First-principles data

DFT (PBEsol) gives HfZrSn (P4/nmm) a formation energy of -0.46 eV per atom. hybrid DFT (HSE06) predicts that TiNb<sub>2</sub>Si<sub>6</sub> (C222) has a density of states within about 0.4 eV of the Fermi level of 0.228 states/eV per atom. rVV10 gives a neutral Cu interstitial in HfSTe (P21/m) (24-atom cell) a density of states within about 0.4 eV of the Fermi level of 0.268 states/eV per atom. PET-MAD-S 1.6 (machine-learned potential) predicts that boron substituting for zinc in stannite-type CZGeS (1 in 4) has a substitution energy of 2.35 eV. r2SCAN+rVV10 gives the (001) surface of TaO2 (P21/c) (5.1 Å film) an ionization energy of 4.88 eV. DFT (r2SCAN) gives the (001) surface plane of NiCu<sub>6</sub> (C2/m) (22.5 Å thick) a density of states within about 0.2 eV of the Fermi level of 0.395 states/eV per atom. hybrid DFT (HSE06) predicts that HfZr2Pt2NiAl3 (Amm2) has a theoretical band gap of 0.00 eV. SG4 gives a sheet of ScBiSb<sub>2</sub>Se<sub>6</sub> (Cm) (2 monolayers) (remark: doubtful) an electron affinity of 4.38 eV. DFT (PBEsol) gives the (010) surface of BeGeN2 (Pna21) (5.9 Å film) an electron affinity of 3.65 eV. r2SCAN+SOC gives the neutral Zr<sub>S</sub> defect (5-fold site) in Sc<sub>6</sub>ZrS<sub>8</sub> (Fm-3m) (periodic cell with 30 atoms) a density of states within about 0.4 eV of the Fermi level of 0.503 states/eV per atom. DFT-LDA predicts that a sheet of ilmenite-type SnTiO<sub>3</sub> (1 ML) has an ionization energy of 5.50 eV. DFT (PBEsol) gives La<sub>3</sub>Cr<sub>2</sub>N<sub>6</sub> (I4/mmm) a theoretical band gap of 0.00 eV. optB88-vdW predicts that the neutral Vac<sub>Li</sub> defect in KLi<sub>6</sub>IrO<sub>6</sub> (R-3m) (periodic cell with 28 atoms) (remark: doubtful: the run may have ended in a false, metastable or unconverged electronic or spin state) has a density of states within about 0.4 eV of the Fermi level of 0.359 states/eV per atom, a spin polarisation near the Fermi level of -32.18 %, a net spin moment of the cell of 3.487 μB and a largest spin moment on one atom of 1.382 μB. DFT-LDA predicts that the Li<sub>Cu</sub> defect in CaY<sub>2</sub>Cu (P4/mmm) (on 1 of 8 sublattice sites) (remark: doubtful: it includes the strain energy of another functional's geometry) has a substitution energy of 0.63 eV. r2SCAN+SOC gives the (11-20) surface plane of ZrTa<sub>3</sub>Al<sub>2</sub>C<sub>2</sub> (P3m1) (7.8 Å thick) (remark: doubtful: it includes the strain energy of another functional's geometry) a surface energy of 2.68 J/m². HSE12s gives the (101) surface plane of Fe<sub>4</sub>CoGa (P4/mmm) (10.8 Å thick) a work function of 3.75 eV.